crystal	case	functional	shortest Ta–Mo interatomic distance [Å]	Bader charge q_B of the Ta impurity [e]	additional expansion perpendicular to the boundary plane vs. the clean boundary [Å]
Ta at the Σ5 (001) twist grain boundary in bcc Mo	substituting for Mo, 2.01 solute atoms per nm²	r²SCAN	2.72	0.72	0.05